First-principles data

We ran r2SCAN+rVV10 on the reaction Si-N + H2 → Si-H + H-N of one molecule with one Si-N bond in amorphous Hf2Si2O5N2 (at one 1.68 Å bond picked as typical, with the attacked Si bonded to 2 O and 2 N, and the leaving N to 2 Si and 1 Hf at angles of 126° and 134° to the bond, in the product) (remark: a learned potential made the glass; the attacked bond doesn't fully break) and found that its separation between the Si under attack and the departing N is 1.90 Å, its separation between the Si under attack and the incoming molecule's attacking H is 1.48 Å, its d(H_attacking–H_transferred) is 3.23 Å and its distance d(N–H) between the leaving and transferred atoms is 1.02 Å.
We ran r2SCAN+rVV10 on the reaction Si-N + CH3OH → Si-OCH3 + H-N of one molecule with one Si-N bond in a-SiBCN containing 8 at.% H (Si28B24N54C8H10 cell) (at one 1.79 Å bond picked as typical, with the attacked Si bonded to 4 N, and the leaving N to 3 Si at angles of 114° and 132° to the bond, with the molecule beside it, before it reacts) (remark: the glass is a bond-switching model) and found that its separation between the Si under attack and the departing N is 1.79 Å, its internuclear distance r between the attacked silicon and the oxygen of the attacking molecule is 7.37 Å, its distance d(O–H) between the molecule's O and the H being transferred is 0.99 Å and its distance d(N–H) between the leaving and transferred atoms is 8.40 Å.
We ran r2SCAN+rVV10 on the reaction Si-N + H2 → Si-H + H-N of one molecule with one Si-N bond in amorphous phase of Si4O5N2 (at one 1.74 Å bond picked as typical, with the attacked Si bonded to 2 O and 2 N, and the leaving N to 3 Si at angles of 115° and 126° to the bond, with the molecule beside it, before it reacts) (remark: a learned potential made the glass) and found that its separation between the Si under attack and the departing N is 1.74 Å, its separation between the Si under attack and the incoming molecule's attacking H is 5.13 Å, its d(H_attacking–H_transferred) is 0.74 Å and its distance d(N–H) between the leaving and transferred atoms is 4.13 Å.
We ran r2SCAN+rVV10 on the reaction Si-N + HBr → Si-Br + H-N of one molecule with one Si-N bond in a-SiOCN containing 11 at.% H (Si40O40N18C10H14 cell) (at one 1.69 Å bond picked for a low transition state, with the attacked Si bonded to 2 O and 2 N, and the leaving N to 1 H and 2 Si at angles of 117° and 135° to the bond, with the molecule beside it, before it reacts) (remark: the glass is a bond-switching model) and found that its separation between the Si under attack and the departing N is 1.69 Å, its internuclear distance r between the attacked silicon and the bromine of the attacking molecule is 4.04 Å, its distance d(Br–H) between the molecule's Br and the H being transferred is 1.44 Å and its distance d(N–H) between the leaving and transferred atoms is 4.01 Å.